Simulation summary

Zr3Co2Ge4 (space group #12) by DFT-r2SCAN -> Drude plasma energy ħΩ_p 1.59 eV, square root of the mean-square Fermi velocity 2.61 ×10⁵ m/s, interconnect figure of merit ρλ 55.4 ×10⁻¹⁶ Ω m², lowest plasma frequency ω_p 1.47 eV, largest intraband plasma frequency 1.71 eV, electrical resistivity times electron mean free path (ρ·λ) for transport along the best axis 48.0 ×10⁻¹⁶ Ω m²
Sc3NiZn (space group #63) by DFT-r2SCAN -> Drude plasma energy ħΩ_p 2.62 eV, square root of the mean-square Fermi velocity 2.65 ×10⁵ m/s, interconnect figure of merit ρλ 20.5 ×10⁻¹⁶ Ω m², lowest plasma frequency ω_p 1.57 eV, largest intraband plasma frequency 3.09 eV, electrical resistivity times electron mean free path (ρ·λ) for transport along the best axis 15.3 ×10⁻¹⁶ Ω m²
Hf3Co2NiGa3 (space group #189) by DFT-r2SCAN -> Drude plasma energy ħΩ_p 2.75 eV, square root of the mean-square Fermi velocity 2.90 ×10⁵ m/s, interconnect figure of merit ρλ 21.7 ×10⁻¹⁶ Ω m², lowest plasma frequency ω_p 1.81 eV, largest intraband plasma frequency 4.02 eV, electrical resistivity times electron mean free path (ρ·λ) for transport along the best axis 11.9 ×10⁻¹⁶ Ω m²
AgTa2S4 (space group #164) by r2SCAN+rVV10 -> Drude plasma energy ħΩ_p 2.71 eV, square root of the mean-square Fermi velocity 4.02 ×10⁵ m/s, interconnect figure of merit ρλ 27.3 ×10⁻¹⁶ Ω m², lowest plasma frequency ω_p 0.49 eV, largest intraband plasma frequency 3.30 eV, electrical resistivity times electron mean free path (ρ·λ) for transport along the best axis 18.4 ×10⁻¹⁶ Ω m²
NbNi2TeSe2 (space group #11) by r2SCAN+rVV10 -> Drude plasma energy ħΩ_p 1.92 eV, square root of the mean-square Fermi velocity 2.78 ×10⁵ m/s, interconnect figure of merit ρλ 40.9 ×10⁻¹⁶ Ω m², lowest plasma frequency ω_p 0.59 eV, largest intraband plasma frequency 3.04 eV, electrical resistivity times electron mean free path (ρ·λ) for transport along the best axis 17.0 ×10⁻¹⁶ Ω m²
V5WMo6 (space group #71) by DFT-r2SCAN -> Drude plasma energy ħΩ_p 7.10 eV, square root of the mean-square Fermi velocity 7.29 ×10⁵ m/s, interconnect figure of merit ρλ 7.46 ×10⁻¹⁶ Ω m², lowest plasma frequency ω_p 6.59 eV, largest intraband plasma frequency 7.51 eV, electrical resistivity times electron mean free path (ρ·λ) for transport along the best axis 6.77 ×10⁻¹⁶ Ω m²
Pd4SbTe (space group #36) by DFT-r2SCAN -> Drude plasma energy ħΩ_p 3.27 eV, square root of the mean-square Fermi velocity 4.81 ×10⁵ m/s, interconnect figure of merit ρλ 23.3 ×10⁻¹⁶ Ω m², lowest plasma frequency ω_p 2.10 eV, largest intraband plasma frequency 4.27 eV, electrical resistivity times electron mean free path (ρ·λ) for transport along the best axis 14.0 ×10⁻¹⁶ Ω m²
Cu2IrIn (space group #123) by DFT-r2SCAN -> Drude plasma energy ħΩ_p 5.42 eV, square root of the mean-square Fermi velocity 7.58 ×10⁵ m/s, interconnect figure of merit ρλ 13.4 ×10⁻¹⁶ Ω m², lowest plasma frequency ω_p 3.75 eV, largest intraband plasma frequency 6.08 eV, electrical resistivity times electron mean free path (ρ·λ) for transport along the best axis 10.8 ×10⁻¹⁶ Ω m²
Ti2Mn2C3 (space group #12) by DFT-r2SCAN -> Drude plasma energy ħΩ_p 0.82 eV, square root of the mean-square Fermi velocity 2.21 ×10⁵ m/s, interconnect figure of merit ρλ 177 ×10⁻¹⁶ Ω m², lowest plasma frequency ω_p 0.63 eV, largest intraband plasma frequency 0.95 eV, electrical resistivity times electron mean free path (ρ·λ) for transport along the best axis 135 ×10⁻¹⁶ Ω m²
Ni3Al5 (space group #15) by DFT-r2SCAN -> Drude plasma energy ħΩ_p 4.46 eV, square root of the mean-square Fermi velocity 6.67 ×10⁵ m/s, interconnect figure of merit ρλ 17.3 ×10⁻¹⁶ Ω m², lowest plasma frequency ω_p 3.94 eV, largest intraband plasma frequency 4.74 eV, electrical resistivity times electron mean free path (ρ·λ) for transport along the best axis 15.3 ×10⁻¹⁶ Ω m²
Li4Ca3Cr2N6 (space group #12) by DFT-r2SCAN -> Drude plasma energy ħΩ_p 0.50 eV, square root of the mean-square Fermi velocity 1.43 ×10⁵ m/s, interconnect figure of merit ρλ 347 ×10⁻¹⁶ Ω m², lowest plasma frequency ω_p 0.28 eV, largest intraband plasma frequency 0.71 eV, electrical resistivity times electron mean free path (ρ·λ) for transport along the best axis 164 ×10⁻¹⁶ Ω m²
Ti6NiCu (space group I4/mmm) by DFT-r2SCAN -> Drude plasma energy ħΩ_p 2.19 eV, square root of the mean-square Fermi velocity 2.00 ×10⁵ m/s, interconnect figure of merit ρλ 22.9 ×10⁻¹⁶ Ω m², lowest plasma frequency ω_p 2.03 eV, largest intraband plasma frequency 2.27 eV, electrical resistivity times electron mean free path (ρ·λ) for transport along the best axis 21.6 ×10⁻¹⁶ Ω m²
La2Pd4Zn5 (space group #69) by DFT-r2SCAN -> Drude plasma energy ħΩ_p 3.19 eV, square root of the mean-square Fermi velocity 4.11 ×10⁵ m/s, interconnect figure of merit ρλ 21.7 ×10⁻¹⁶ Ω m², lowest plasma frequency ω_p 2.83 eV, largest intraband plasma frequency 3.56 eV, electrical resistivity times electron mean free path (ρ·λ) for transport along the best axis 19.2 ×10⁻¹⁶ Ω m²
TiW (space group P21/m) by DFT-r2SCAN -> Drude plasma energy ħΩ_p 4.11 eV, square root of the mean-square Fermi velocity 2.81 ×10⁵ m/s, interconnect figure of merit ρλ 9.15 ×10⁻¹⁶ Ω m², lowest plasma frequency ω_p 3.58 eV, largest intraband plasma frequency 4.76 eV, electrical resistivity times electron mean free path (ρ·λ) for transport along the best axis 6.90 ×10⁻¹⁶ Ω m²
Pd7AuSb2 (space group I4/mmm) by DFT-r2SCAN -> Drude plasma energy ħΩ_p 5.15 eV, square root of the mean-square Fermi velocity 7.06 ×10⁵ m/s, interconnect figure of merit ρλ 14.3 ×10⁻¹⁶ Ω m², lowest plasma frequency ω_p 4.79 eV, largest intraband plasma frequency 5.80 eV, electrical resistivity times electron mean free path (ρ·λ) for transport along the best axis 11.9 ×10⁻¹⁶ Ω m²
Sr3Zn2Al2 (space group Pbcm) by DFT-r2SCAN -> Drude plasma energy ħΩ_p 1.21 eV, square root of the mean-square Fermi velocity 2.32 ×10⁵ m/s, interconnect figure of merit ρλ 86.3 ×10⁻¹⁶ Ω m², lowest plasma frequency ω_p 0.95 eV, largest intraband plasma frequency 1.36 eV, electrical resistivity times electron mean free path (ρ·λ) for transport along the best axis 66.5 ×10⁻¹⁶ Ω m²